DFT results

According to DFT-HSE06, the (11-20) B1 Ga1 N1 P1 surface (P3m1) (9.5 Å thick film) has a calculated energy gap of 2.05 eV. At the mBEEF level, the (100) surface of AuSnBi2 (Pmmn) (5.9 Å film) shows a workfunction of 4.46 eV. At the DFT-PBEsol level, the (001) Hf1 Po1 surface (Fm-3m) (11.9 Å thick film) shows a density of electronic states g(E) within roughly 0.2 eV on either side of the Fermi level of 0.983 states/eV per atom. According to optB88-vdW, neutral Ge on the Sn site in Ge6 Si1 Sn1 (R3) (32 atoms per supercell) has a density of electronic states g(E) within roughly 0.4 eV on either side of the Fermi level of 0.217 states/eV per atom. At the BEEF-vdW level, the (001) Co2 Ni1 surface (I4_1/amd) (10.3 Å thick film) (remark: doubtful) shows a near-EF spin polarization of -80.85 %. At the DFT-HSE06 level, substitutional Bi on the Sb site in Hf10 Sb4 Sn1 V1 (C2) (1-in-8 replacement) shows a substitution energy E_sub of 0.97 eV. According to DFT-r2SCAN, Zr substituting for Hf in HfFe2Al (P4/mmm) (25% Zr) (remark: doubtful: the run may have ended in a false, metastable or unconverged electronic or spin state) has a unit-cell edge length a of 4.204 Å, a c lattice constant of 3.055 Å, an average distance from the dopant site to its 8 nearest neighbors of 2.605 Å and a change in average atomic volume of 0.593 %. According to DFT-PBEsol, substitutional Mn on the Al site in Nb2AlC MAX phase (P6_3/mmc) (1-in-8 replacement) has a substitution energy E_sub of 1.80 eV. At the DFT-PBEsol level, a neutral Mg-on-Ru antisite (4-fold site) in MgRu6As4 (P-6m2) (33-atom cell) shows a density of electronic states g(E) within roughly 0.4 eV on either side of the Fermi level of 0.594 states/eV per atom. According to DFT-PBEsol, Hf3 Mn2 Ru4 Sc3 (I4/mmm) has a ΔHf of -0.46 eV atom⁻¹. At the HLE17 level, a 2D sheet of Pd1 Pt3 S8 (R-3m) (2-layer) shows a calculated energy gap of 0.95 eV. According to r2SCAN+SOC, Mo substituting for Ti in Ti2ZnN (P63/mmc) (1 in 16) has a substitution energy E_sub of 1.72 eV.